When TiV3Zn2C2 in #156 is calculated with r2SCAN, the formation energy is -0.5 eV per atom. We ran r2SCAN+U on manganese selenate in #63 and found that its shear modulus is 32.1 GPa, its Young's modulus is 82.1 GPa, its Poisson ratio is 0.28, its density is 4.14 g/cm³, its hydrostatic bulk modulus is 56.5 GPa and its universal anisotropy index is 0.66. Experimentally, it has a density of 4.311 g/cm³ (α, NiSO4 type, X-ray density). When Ca3Au4Ga4 in #71 is calculated with r2SCAN, the permittivity at 633 nm (ε1) is -13 and the permittivity at 633 nm (ε2) is 9.6. We ran r2SCAN+rVV10 on C22H26F6N6O8PtS2 in #2 and found that its field gradient Vzz (S) is 2.42 ×10²¹ V/m², its field gradient's asymmetry (S) is 0.51, its quadrupole coupling size (S) is 4.05 MHz and its highest NQR line (S) is 2.11 MHz. When FrEuW2O8 in C2/c is calculated with r2SCAN+U, the net magnetic moment is 0.5 μB per atom. We ran r2SCAN on Mg2Pt4Cu3 in #12 and found that its unscreened plasma energy of free electrons is 5.29 eV, its least unscreened plasma energy over polarisations is 4.96 eV, its plasmonic quality −ε1/ε2 at 633 nm is 0.43, its sunlight absorbed by an opaque piece is 34 %, its daylight through a 10 nm film is 23 % and its width of hyperbolic range is 0.00 eV. We ran r2SCAN on Cr3AlC in #221 and found that its unscreened plasma energy of free electrons is 3.05 eV, its lowest plasmon is 16.20 eV, its sunlight absorbed by an opaque piece is 51 %, its daylight through a 10 nm film is 23 % and its mean interband ε2 from 800 to 2500 nm is 13. We ran r2SCAN on FePd6In in #123 and found that its log moment slope with log volume is 0.24 and its hydrostatic bulk modulus is 171 GPa.